DFT results

With vdW-DF3-opt2, we obtain for monoclinic ScLaNa2SeS3 (Pm) (+1% biaxial strain in the (010) plane) a strain energy of 1.263 meV/atom and an avg. in-plane stress (+ = tension) of 0.901 GPa.